crystal; space group; case; functional; result
CsEuF3; Pm-3m, #221; -; HSE06; "mean density of states in a window of roughly ±0.4 eV centred on EF 0.001 states/eV per atom; maximum spin magnetic moment on a single atom 6.835 Bohr magnetons"
RuNiCu; P3m1, #156; Ir_Ru center, 1 in 9; r2SCAN-L; mean density of states in a window of roughly ±0.4 eV centred on EF 1.198 states/eV per atom
Zr2AuAg; I4/mmm, #139; Cd_Au center, 1 in 8; SG4; mean density of states in a window of roughly ±0.4 eV centred on EF 0.923 states/eV per atom
Ru2Ni3CuAl6; P4mm, #99; -; GGA-PBEsol; mean density of states in a window of roughly ±0.4 eV centred on EF 0.428 states/eV per atom
Hf6O; R-3, #148; V_O^{0} center, 28-atom cell; HSE06; mean density of states in a window of roughly ±0.4 eV centred on EF 0.399 states/eV per atom
FeCoNi4S8; I-4m2; -; r2SCAN+rVV10; mean density of states in a window of roughly ±0.4 eV centred on EF 0.481 states/eV per atom
distrontium cuprate (Sr2CuO3); Immm, #71; Hf_Cu center, 1 in 5; r2SCAN+SOC; mean density of states in a window of roughly ±0.4 eV centred on EF 0.240 states/eV per atom
Sc8P3S4; C2/m; neutral Sc vacancy (next to 1 P and 4 S), 30-atom cell; LDA; mean density of states in a window of roughly ±0.4 eV centred on EF 0.430 states/eV per atom